Computed values

At the r²SCAN level, Pt on Al's site in α-Al2O3 (space group R-3c) (charge -3, Pt relaxed off the site) shows a displacement of Pt from the lattice site of 0.98 Å.
According to r²SCAN, a Pt atom occupying a Ga lattice site in GaN (q = -1, 2 unpaired spins) has a displacement of Pt from the lattice site of 0.32 Å.